Calculations on reacted ZrCl4 (split into Cl3F2Zr (with F2 from the slab, on O and Zn) and Cl (on Zn)) on wurtzite ZnO(10-10) face after fluorination to 11.9 F atoms per nm² (θ = 0.75 nm⁻²) with r2SCAN on r2SCAN+rVV10 geometries (remark: the surface is metastable, as it has a lower form; other products may be lower) yield a ΔE_vac relative to the adsorbate-free surface of -0.19 eV.
Calculations on an O atom (bonded to 3 In at 2.04 to 2.18 Å) in amorphous In2O3 (defect-free, quenched sample 7) with LAK on r2SCAN geometries (remark: such values missed their lab check; a learned potential made the glass) yield a ¹⁷O quadrupolar coupling constant C_Q of 4.02 MHz.
Calculations on acetylacetone (enol) adsorbed on GaN(10-10), with one NH2 on each top Ga and one H on each top N (coverage 1.01 per nm², reacted: split into C5H7O2 (unbound) and H (on N), 1 O-H bond opened) with ωB97M-V//r2SCAN+rVV10 (remark: not checked against measurements; other products may be lower) yield a reactive adsorption energy relative to the gas-phase molecule (negative = exothermic) of -1.26 eV.
With harmonic transition-state theory on r2SCAN+rVV10//rev-vdW-DF2, we obtain for SiH2I2(ads) → SiH2I(ads) + I(ads) on MoSi2(112) (tetragonal, Si termination, Mo precoverage 19.4 nm⁻²) (periodic surface cell of 1.24 square nanometres) (remark: the same calculation in rev-vdW-DF2 missed its lab check on clean surfaces' barriers; the surface itself rearranges; the layer rearranges into a lower form than its reference; an adsorbed state may be short-lived; the path may rise further; only an estimate, as no saddle converged; may be too fast, as any rise to the separated fragments isn't counted; a reactant or product has no intact minimum; further bonds break past the saddle) a log10 of the site-normalized backward rate constant in s⁻¹ at unit coverages, 300 °C of -24.8.
Calculations on the gas-phase oxidative addition Rh(C2H4)2(acac) + SiH2Cl2 → RhH(SiHCl2)(C2H4)2(acac), acac = pentane-2,4-dionate (acac: acetylacetonate) with ωB97X-D3(BJ) (remark: a species has a lower, rearranged form) yield a Hirshfeld charge of the rhodium atom in the product of 0.33 e.
Calculations on an O atom (bonded to 2 In and 2 Zn; 3.83 Å from the defect) at interstitial H (charge +1; as a hydroxyl; nearest metals Zn at 2.3 Å, Zn at 2.4 Å, In at 2.6 Å, In at 2.8 Å and In at 2.9 Å) in indium zinc oxide (amorphous, 1 In per 3 Zn) with LAK on r2SCAN geometries (remark: such values missed their lab check; a learned potential made the glass) yield a ¹⁷O quadrupolar coupling constant C_Q of -1.43 MHz.
Calculations on a C atom (bonded to H, O and 2 C; one of 4 alike) of intact adsorbed Ti(OiPr)4 on bare (0001)-oriented β-Si3N4 surface (θ = 0.67 nm⁻²) with PBEsol ΔSCF on r2SCAN+rVV10 geometries (remark: its lab check passed, but had no case like this; the surface is metastable, as it has a lower form) yield a binding energy E_b of the carbon 1s level with respect to the vacuum level of the surface without adsorbates (calibrated to one measured line) of 292.41 eV.
With LAK with a full core hole on r2SCAN geometries, we obtain for an O atom (neighbours Ga at 1.79 Å (which has 4 O), Ga at 1.82 Å (4 O); 3.7 Å from the defect) at an O vacancy (charge +2; the missing O was bonded to 4 Ga; nearest metals Ga at 2.2 Å, Ga at 2.2 Å, Ga at 2.5 Å, Ga at 2.7 Å and Ga at 3.5 Å) in indium gallium oxide (amorphous, 1 In per 5 Ga) (remark: such values missed their lab check; a learned potential made the glass) an O K-edge NEXAFS onset shift referenced to the same atom without the defect of -1.23 eV and an O K-edge XANES centroid shift (same atom, with defect minus without) of -0.64 eV.
Calculations on the aqueous cleavage of the Si-N bond of Si(NH2)3-NH2 (a cluster model of silicon nitride) by F⁻ (no further explicit waters, etchant at 1 mol/L, associative path) with ωB97M-V/C-PCM//B3LYP-D4 (remark: this method missed its lab check; with so few waters the separated reactants lie too high, so the etchant seems too reactive) yield a Gibbs free energy of association of the separated reactants into the reactant complex at 25 °C of 7.2 kJ/mol, a Gibbs free energy of the first transition state (Si-F bond formation) relative to the separated reactants at 25 °C of 29.7 kJ/mol, a G(adduct intermediate) − G(separated reactants) at 25 °C of 4.6 kJ/mol, a ΔG‡(TS2) with respect to the separated reactants for Si–N bond scission at 25 °C of 99.2 kJ/mol and a relative Gibbs energy of the post-reaction complex (25 °C, separated reactants as zero) of 43.3 kJ/mol.
Calculations on an S vacancy (charge -1; spin moment 1 μB; 1.5 Å into the monolayer WS2 from the interface; nearest its centre are W at 2.3 Å, W at 2.4 Å and W at 2.5 Å) in a stack of amorphous HfO2 on monolayer WS2 with PBEsol on HSE06+D3(BJ) geometries (remark: atoms' shifts narrowly missed their lab check; one small model of the interface) yield a defect-induced initial-state O 1s core-level shift for one atom 4.1 Å from the defect center of -0.06 eV.
With TASK, we obtain for a Ge dangling bond (backed by two Si and one Ge) with B in place of the Ge near the interface of SiO2 on relaxed Si0.5Ge0.5(001) (within Si0.5Ge0.5, 0.9 Å from interface no. 1) (remark: one site in one model; shallow levels aren't counted) a lowest-energy charge state with the Fermi level at the Si0.5Ge0.5 valence band edge of 0.00 e and a q(E_F = E_CBM), Si0.5Ge0.5 of -1 e.
With PBEsol ΔSCF on r2SCAN+rVV10 geometries, we obtain for an Al atom (bonded to C, and to 3 Cu of the surface) of intact adsorbed AlMe on adsorbate-free Cu(111) (θ = 1.14 nm⁻²) (remark: not checked against measurements) a core-level Al 2p3/2 binding-energy shift (relative to Al bonded to C in gaseous AlMe, after adding the adsorbate-free surface's work function) of -3.15 eV.
Calculations on a surface O atom (bonded to 2 Hf, and to Si of the adsorbate; 0.1 Å above the adsorbate-free surface's top heavy atom) beside reacted SiI4 (split into I3Si (on Hf and O) and I (on Hf)) on bare monoclinic HfO2(-111) (coverage 0.76 per nm²) with r2SCAN+rVV10 (remark: other products may be lower) yield a shortest O–Hf bond of 2.21 angstrom, a d_max(O–Hf) of 2.27 angstrom and an O–Si(ads) bond length of 1.60 angstrom.
Calculations on an O atom (neighbours Zn at 1.94 Å (which has 4 O), Zn at 1.96 Å (4 O), Zn at 1.99 Å (4 O), Zn at 2.00 Å (4 O)) in amorphous In-Ga-Zn oxide (In:Ga:Zn = 5:1:6) (defect-free, quenched sample 6, 1 eV broadening, energy scale calibrated to ZnO's measured peak) with LAK with a full core hole on r2SCAN geometries (remark: not checked against measurements; a learned potential made the glass) yield a maximum cross-section σ_max of the 1st of 3 O K-edge absorption peaks of 1.10 Mb, an oxygen K-edge photoabsorption cross section at peak 2 of 3 of 0.84 Mb and an oxygen K-edge X-ray absorption cross section at peak 3 of 3 of 0.40 Mb.
With PBE0-D3(BJ)//ωB97X-D3(BJ), we obtain for the gas-phase protolysis Rh(CH2CHCHCH2)Cp + CH3C(O)OH → Rh(CH2CHCHCH2)(CH3C(O)O) + CpH (remark: the same calculation in ωB97M-V missed its lab check on transition metals' reaction enthalpies) a H(products) − H(reactants) at 298 K of 101.9 kJ/mol.
Calculations on an Y substitutional on La (Y_La) in A-lanthanum oxide (charge +1, spin 1/2, about C1 symmetry, nucleus: La with 7 O at 2.32 to 2.80 Å, 2.8 Å from the atom with the most spin) with DFT-HSE06 yield a spin density integrated over the atom's Voronoi cell of -0.004 electrons and an integrated d spin density inside the atomic PAW sphere of -0.002 electrons.